Calculated properties

Within DFT-PBEsol, PdSb2 (space group Pa-3) (r2SCAN structure) is found to have a ρ₀λ product (constant mean free path approximation) of 27.4 ×10⁻¹⁶ Ω m².

Within DFT-PBEsol, Hf2Pd2In (space group P4/mbm) (remark: not checked against measurements; the lattice has imaginary phonons at 295 K in one or more functionals) is found to have a product of bulk resistivity and electron mean free path for current along a, with constant mean free path of 31.8 ×10⁻¹⁶ Ω m², a (ρ₀λ)_c, constant mean free path of 8.10 ×10⁻¹⁶ Ω m² and a (ρ₀λ)_avg, average over transport directions, constant mean free path of 16.1 ×10⁻¹⁶ Ω m².

Within LAK, Ti2C (space group Fd-3m) (r2SCAN structure) is found to have a ρ₀λ product (constant mean free path approximation) of 25.6 ×10⁻¹⁶ Ω m².

Hf5NiSn3 (space group P6_3/mcm) (r2SCAN structure) was studied in LAK, where its product of bulk resistivity and electron mean free path for current along a, with constant mean free path equals 25.5 ×10⁻¹⁶ Ω m², its (ρ₀λ)_c, constant mean free path equals 10.0 ×10⁻¹⁶ Ω m² and its resistivity-mean free path product ρλ in the constant-λ approximation (from the orientationally averaged conductivity) equals 16.8 ×10⁻¹⁶ Ω m².

HgIn (space group R-3m) (r2SCAN structure) was studied in r²SCAN with spin–orbit coupling, where its product of bulk resistivity and electron mean free path for current along a, with constant mean free path equals 9.02 ×10⁻¹⁶ Ω m², its (ρ₀λ)_c, constant mean free path equals 7.69 ×10⁻¹⁶ Ω m² and its resistivity-mean free path product ρλ in the constant-λ approximation (from the orientationally averaged conductivity) equals 8.53 ×10⁻¹⁶ Ω m².

SrSnP (space group P4/nmm) (r2SCAN structure) was studied in LAK (remark: without dispersion, so weakly bound layers or chains may lie too far apart), where its product of bulk resistivity and electron mean free path for current along a, with constant mean free path equals 19.8 ×10⁻¹⁶ Ω m², its (ρ₀λ)_c, constant mean free path equals 92.0 ×10⁻¹⁶ Ω m² and its resistivity-mean free path product ρλ in the constant-λ approximation (from the orientationally averaged conductivity) equals 26.8 ×10⁻¹⁶ Ω m².

Within r²SCAN with spin–orbit coupling, Zr2NiP2 (space group P6_3/mmc) (r2SCAN structure) is found to have a product of bulk resistivity and electron mean free path for current along a, with constant mean free path of 42.9 ×10⁻¹⁶ Ω m², a (ρ₀λ)_c, constant mean free path of 50.0 ×10⁻¹⁶ Ω m² and a resistivity-mean free path product ρλ in the constant-λ approximation (from the orientationally averaged conductivity) of 45.0 ×10⁻¹⁶ Ω m².

Within DFT-PBEsol, Y3Pt2Ga9 (space group Immm) (r2SCAN structure, axes a < b < c) is found to have a product of bulk resistivity and electron mean free path for current along a, with constant mean free path of 15.9 ×10⁻¹⁶ Ω m², a product of bulk resistivity and electron mean free path for current along b, with constant mean free path of 17.7 ×10⁻¹⁶ Ω m², a (ρ₀λ)_c, constant mean free path of 36.0 ×10⁻¹⁶ Ω m² and a resistivity-mean free path product ρλ in the constant-λ approximation (from the orientationally averaged conductivity) of 20.4 ×10⁻¹⁶ Ω m².

Within hybrid DFT (HSE06), CaAu5 (space group F-43m) (r2SCAN structure) is found to have a ρ₀λ product (constant mean free path approximation) of 19.7 ×10⁻¹⁶ Ω m².

Within LAK, Na3AgIn2 (space group Fd-3m) (r2SCAN structure) is found to have a ρ₀λ product (constant mean free path approximation) of 31.1 ×10⁻¹⁶ Ω m².

Within LAK, W3NiB3 (space group Cmcm) (r2SCAN structure, axes a < b < c) is found to have a product of bulk resistivity and electron mean free path for current along a, with constant mean free path of 16.2 ×10⁻¹⁶ Ω m², a product of bulk resistivity and electron mean free path for current along b, with constant mean free path of 13.1 ×10⁻¹⁶ Ω m², a (ρ₀λ)_c, constant mean free path of 15.2 ×10⁻¹⁶ Ω m² and a resistivity-mean free path product ρλ in the constant-λ approximation (from the orientationally averaged conductivity) of 14.7 ×10⁻¹⁶ Ω m².

LaCoSi3 (space group I4mm) (r2SCAN structure) was studied in LAK, where its product of bulk resistivity and electron mean free path for current along a, with constant mean free path equals 17.5 ×10⁻¹⁶ Ω m², its (ρ₀λ)_c, constant mean free path equals 18.9 ×10⁻¹⁶ Ω m² and its resistivity-mean free path product ρλ in the constant-λ approximation (from the orientationally averaged conductivity) equals 18.0 ×10⁻¹⁶ Ω m².

Within DFT-PBEsol, YIr4B4 (space group P4_2/n) (r2SCAN structure) is found to have a product of bulk resistivity and electron mean free path for current along a, with constant mean free path of 46.2 ×10⁻¹⁶ Ω m², a (ρ₀λ)_c, constant mean free path of 16.2 ×10⁻¹⁶ Ω m² and a resistivity-mean free path product ρλ in the constant-λ approximation (from the orientationally averaged conductivity) of 28.6 ×10⁻¹⁶ Ω m².

Within DFT-PBEsol, AuCd3 (space group P63cm) (r2SCAN structure) is found to have a product of bulk resistivity and electron mean free path for current along a, with constant mean free path of 14.5 ×10⁻¹⁶ Ω m², a (ρ₀λ)_c, constant mean free path of 18.7 ×10⁻¹⁶ Ω m² and a resistivity-mean free path product ρλ in the constant-λ approximation (from the orientationally averaged conductivity) of 15.7 ×10⁻¹⁶ Ω m².

CaNiN (space group P42/mmc) was studied in LAK (remark: not checked against measurements), where its product of bulk resistivity and electron mean free path for current along a, with constant mean free path equals 9.39 ×10⁻¹⁶ Ω m², its (ρ₀λ)_c, constant mean free path equals 367 ×10⁻¹⁶ Ω m² and its (ρ₀λ)_avg, average over transport directions, constant mean free path equals 13.9 ×10⁻¹⁶ Ω m².

Within DFT-PBEsol, YCu2Sn2 (space group P4/nmm) (r2SCAN structure) is found to have a product of bulk resistivity and electron mean free path for current along a, with constant mean free path of 14.8 ×10⁻¹⁶ Ω m², a (ρ₀λ)_c, constant mean free path of 19.8 ×10⁻¹⁶ Ω m² and a resistivity-mean free path product ρλ in the constant-λ approximation (from the orientationally averaged conductivity) of 16.2 ×10⁻¹⁶ Ω m².